{"formula": "B1 cesium iodide", "xc": "hybrid DFT (HSE06)", "computed VBM–CBM gap [eV]": 4.84, "experiment": "CsI (Pm-3m): band gap 6.2 eV"}
{"formula": "RbCu2Br3", "sg": "No. 63", "xc": "DFT (r2SCAN)", "density [g cm⁻³]": 4.39, "energy of cohesion [eV/atom]": 3.00}
{"formula": "Ca4Mn3O7", "sg": "No. 146", "xc": "r2SCAN+U", "energy change from FM to the most stable non-FM ordering [meV per magnetic atom]": -13}
{"formula": "ordered MgTe0.5S0.5", "sg": "No. 122", "xc": "DD-RSH-CAM with spin-orbit coupling", "computed VBM–CBM gap [eV]": 4.01}
{"formula": "ordered Ba0.75Sr0.25O", "sg": "No. 221", "xc": "GW (G0W0 from r2SCAN)", "computed VBM–CBM gap [eV]": 4.05}
{"formula": "NaLaO2 (sodium lanthanum oxide)", "sg": "No. 12", "xc": "hybrid DFT (HSE06)", "computed VBM–CBM gap [eV]": 5.01}
{"formula": "Cs2ZnPdF6", "sg": "No. 225", "xc": "DFT (r2SCAN)", "mean atomic volume [Å3/atom]": 15.9}
{"formula": "ThNb4C5", "sg": "No. 12", "xc": "DFT (r2SCAN)", "heat of formation [eV/atom]": -0.52}
{"formula": "Ni2Be3Al", "sg": "No. 191", "xc": "DFT (r2SCAN)", "heat of formation [eV/atom]": -0.33}
{"formula": "KLaPtO3", "sg": "No. 59", "xc": "hybrid DFT (HSE06)", "computed VBM–CBM gap [eV]": 1.70}
{"formula": "Sr6Au2N3Cl", "sg": "P-3m1", "xc": "DFT (r2SCAN)", "mean atomic volume [Å3/atom]": 23.8}
{"formula": "CaEr2Se4", "sg": "No. 10", "xc": "r2SCAN+rVV10", "heat of formation [eV/atom]": -2.21}
{"formula": "CoFeCrO4", "sg": "No. 74", "xc": "r2SCAN+U", "mean atomic volume [Å3/atom]": 10.4}
{"formula": "La3C14", "sg": "No. 12", "xc": "DFT (r2SCAN)", "density [g cm⁻³]": 4.72, "energy of cohesion [eV/atom]": 7.15, "density of states at the Fermi energy [per eV per atom]": 0.24}
{"formula": "Na2SiSe3", "sg": "No. 12", "xc": "hybrid DFT (HSE06)", "computed VBM–CBM gap [eV]": 3.45}
{"formula": "Ba2EuO3", "sg": "Cmcm", "xc": "r2SCAN+rVV10", "remark": "the magnetic order is undecided", "largest atomic magnetic moment [μ_B]": 6.61, "magnetization [T]": 0.73, "Fermi-level spin polarization magnitude [%]": 99, "energy change from FM to the most stable non-FM ordering [meV per magnetic atom]": 3}